First-principles data

W$_{6}$Ag (#12), (100) slab, 9.4 Å thick film by DFT-HSE06 -> work function 4.04 eV
Y$_{3}$ZnAl$_{2}$ (#123), neutral Vac$_{\mathrm{Zn}}$ center, 24-atom simulation cell, with respect to the elemental phases by DFT-PBEsol -> E$_{form}$ 1.37 eV
SrPdNiZn (#160), (11$\bar{2}$0) slab, 8.5 Å thick film by DFT-r2SCAN -> ⟨d$_{NN}$⟩ 2.566 Å, separation of the film's two opposite outermost atomic planes 6.577 Å, smallest interatomic separation 2.405 Å
YScN$_{2}$ (#141), (001) slab, 7.0 Å thick film by DFT-PBEsol -> computed bandgap energy 0.29 eV
EuNiGe$_{3}$ (#107), (100) slab, 8.6 Å thick film by DFT-PBEsol -> N(E) within ~0.2 eV of E$_{F}$ 1.057 states/eV per atom, DOS spin polarization near E$_{F}$ 70.97 %, largest local spin magnetic moment μ$_{spin}$ 6.739 μ_B
ZrTi$_{3}$Pt$_{4}$Si$_{4}$ (#6), Ta$_{\mathrm{Ti}}$ center (site 1 of 3), substituted fraction x = 1/6 by DFT-PBEsol -> energy of substitution 0.83 eV
TaMo6 (R-3m), (0001) surface, 12.7 Å film by PET-MAD-S 1.6 (machine-learned potential) -> specific surface energy 3.36 J m-2
MnFe$_{2}$Ni (#166) by MEAM (force field) -> polycrystalline shear modulus in the Voigt-Reuss-Hill approximation 51.46 GPa, VRH Young's modulus 139.9 GPa, single-crystal elastic constant C11 262.4 GPa, single-crystal elastic constant C12 129.1 GPa, single-crystal elastic constant C13 111.1 GPa, single-crystal elastic constant C33 265.9 GPa
Zr$_{2}$TaFe (#99), (110) slab, 4.4 Å thick film by DFT-HSE06 -> computed bandgap energy 0.00 eV
Sc$_{2}$Sb$_{2}$SeS$_{5}$ (#6) by HSE06+D3 -> computed bandgap energy 1.36 eV
LaPtSb (#186), neutral Vac$_{\mathrm{Sb}}$ center, 24-atom simulation cell, with respect to the elemental phases by PET-MAD-S 1.6 (machine-learned potential) -> E$_{form}$ 3.04 eV
Sc$_{4}$In$_{3}$AlN$_{8}$ (#6), neutral Al$_{\mathrm{In}}$ center (site 2 of 3), 32-atom simulation cell, with respect to the elemental phases by DFT-r2SCAN -> E$_{form}$ -2.18 eV
BaTa$_{2}$O$_{6}$ (barium metatantalate) (#12) by MACE-MPA-0 (machine-learned potential) -> frequency of the lowest Γ-point optical mode (negative values denote imaginary frequencies) 76.12 cm^-1
CsEuS2 (R-3m), (11-20) surface, 4.1 Å film by SCAN+rVV10 -> EA 4.43 eV
InGa2BAs4 (R3m), (11-20) surface, 3.9 Å film by DFT-HSE06 -> computed bandgap energy 2.28 eV
As2Te5 (C2/m), neutral As-on-Te antisite (2-fold site), 35-atom cell by r²SCAN+D3(BJ) -> N(E) within ~0.4 eV of E$_{F}$ 0.231 states/eV per atom
LiCoC$_{4}$O$_{4}$ (#215), B$_{\mathrm{C}}$ center, 12.5% B doping by AM05 -> total spin moment per cell 1 μ_B, largest local spin magnetic moment μ$_{spin}$ 0.485 μ_B
Ni$_{3}$Cu$_{3}$Al$_{2}$ (#160), neutral Al$_{\mathrm{Cu}}$ center (next to 4 Al, 1 Cu and 3 Ni), 32 atoms per supercell by DFT-r2SCAN -> N(E) within ~0.4 eV of E$_{F}$ 0.482 states/eV per atom
B5N2P2As (I-4m2), Al substituting for B (next to 2 N), 1 in 25 by DFT-HSE06 (remark: doubtful: it includes the strain energy of another functional's geometry) -> energy of substitution -0.17 eV
Ca2NbN3 (Cmc21) by DFT-PBEsol -> polycrystalline shear modulus in the Voigt-Reuss-Hill approximation 39.01 GPa, VRH Young's modulus 102.8 GPa, Hill-averaged Poisson ratio 0.317
HfCu$_{2}$ (#191), (10$\bar{1}$1) slab, 15.6 Å thick film by HLE17 -> N(E) within ~0.2 eV of E$_{F}$ 0.658 states/eV per atom
NbW$_{2}$Mo (#71), (010) slab, 9.0 Å thick film by DFT-r2SCAN -> N(E) within ~0.2 eV of E$_{F}$ 0.648 states/eV per atom
ZrGa2Al3 (C2/c), (001) surface, 15.6 Å film by HSE12s -> computed bandgap energy 0.00 eV
La3Rh9B2Ge (P-3m1), neutral B vacancy, 30-atom cell, from the pure elements by DFT-PBEsol -> E$_{form}$ 1.39 eV